DFT results

| Crystal | Symmetry | Method | Result |
|---|---|---|---|
| Ba₂ZnGa₃Al₄ | P4̄m2, no. 115 | r²SCAN | first-neighbor distance r(Ga–Al) 2.65 Å; first-neighbor distance r(Zn–Al) 2.65 Å; first-neighbor distance r(Ba–Ga) 3.45 Å |
| InSnSb | P3m1, no. 156 | r2SCAN+rVV10 | first-neighbor distance r(Sn–Sb) 2.97 Å; first-neighbor distance r(In–Sb) 3.08 Å |
| Mn₅(AsO₄)₃Cl | P6₃/m, no. 176 | r2SCAN+U | first-neighbor distance r(As–O) 1.67 Å; first-neighbor distance r(Mn–O) 2.12 Å; first-neighbor distance r(Mn–Cl) 2.55 Å |
| RbCoScS₃ | P2₁/m, no. 11 | r²SCAN | first-neighbor distance r(Co–S) 2.25 Å; first-neighbor distance r(Sc–S) 2.52 Å; first-neighbor distance r(Rb–S) 3.31 Å |